Crystal	Case	Theory	Remark	Result
amorphous InGaZnO4 with an amorphous HfO2 overlayer	O vacancy with added 2 H (charge +4; 5.3 Å into the amorphous HfO2 from the interface; nearest its centre are O at 2.0 Å, Hf at 2.2 Å and H at 2.3 Å) in a stack	PBEsol on HSE06 geometries	atoms' shifts narrowly missed their lab check; one small model of the interface; includes a wider rearrangement of the stack; the passivant doesn't stay bonded at the defect	initial-state Hf 4f binding-energy shift caused by the defect (one atom 5.6 Å from the defect's centre) 0.31 eV
(001)Si/HfO2 structure	O vacancy (charge +2; 3.2 Å into the amorphous HfO2 from the interface; nearest its centre are Hf at 2.3 Å, Hf at 2.4 Å and O at 2.5 Å) in a stack	PBEsol on HSE06 geometries	atoms' shifts narrowly missed their lab check; one small model of the interface	initial-state Hf 4f binding-energy shift caused by the defect (one atom 2.3 Å from the defect's centre) 0.81 eV; initial-state Hf 4f binding-energy shift caused by the defect (one atom 2.4 Å from the defect's centre) 0.50 eV; initial-state O 1s binding-energy shift caused by the defect (one atom 2.5 Å from the defect's centre, the lower in value of 2 sorts there) 0.78 eV; initial-state O 1s binding-energy shift caused by the defect (one atom 2.5 Å from the defect's centre, the higher in value of 2 sorts there) 0.93 eV; initial-state Hf 4f binding-energy shift caused by the defect (one atom 2.5 Å from the defect's centre) 0.46 eV; initial-state O 1s binding-energy shift caused by the defect (one atom 2.8 Å from the defect's centre, the 3rd highest in value of 3 sorts there) 0.30 eV
HfO2/SiO2 on Si0.75Ge0.25(001) strained to Si	interstitial H (charge 0; spin moment 1 μB; 1.4 Å into the amorphous SiO2 from the Si0.75Ge0.25/SiO2 interface at the channel's upper face; nearest its centre are H at 0.0 Å, Si at 1.5 Å and O at 2.5 Å) in a stack	PBEsol on HSE06 geometries	atoms' shifts narrowly missed their lab check; one small model of the interface; the alloy is an ordered stand-in	initial-state Hf 4f binding-energy shift caused by the defect (one atom 4.2 Å from the defect's centre) 0.00 eV
TiN(001)/a-HfO2/TiN(001) MIM structure	interstitial N (2.2 Å into the amorphous HfO2 from the electrode's outer plane; nearest its centre are N at 0.0 Å, Hf at 2.1 Å and Ti at 2.1 Å) in a stack	PBEsol on r²SCAN geometries	atoms' shifts narrowly missed their lab check; one small model of the interface; the stack has a lower, rebuilt form; includes a wider rearrangement of the stack	initial-state Hf 4f binding-energy shift caused by the defect (one atom 2.1 Å from the defect's centre, the lower in value of 2 sorts there) -0.54 eV; initial-state Hf 4f binding-energy shift caused by the defect (mean over 2 atoms 2.1 Å from the defect's centre, the higher in value of 2 sorts there) -0.46 eV; initial-state Ti 2p binding-energy shift caused by the defect (one atom 2.1 Å from the defect's centre) 0.13 eV; initial-state O 1s binding-energy shift caused by the defect (one atom 2.7 Å from the defect's centre) -0.32 eV; initial-state O 1s binding-energy shift caused by the defect (one atom 2.8 Å from the defect's centre, the lower in value of 2 sorts there) -0.62 eV; initial-state O 1s binding-energy shift caused by the defect (one atom 2.8 Å from the defect's centre, the higher in value of 2 sorts there) -0.32 eV